First-principles data

With rev-vdW-DF2 on r²SCAN+rVV10 geometries, we obtain for one N2 molecule in amorphous Ta3N5 (at one cell's lowest site, centred 2.44 Å from the nearest atom of the undisturbed glass, closest contact N to Ta 2.23 Å) (remark: not checked against measurements; a learned potential made the glass; bonds of the glass change; for the intact gas, which may also react with the glass) an E(host + dissolved gas) − E(host) − E(free gas) of 1.63 eV.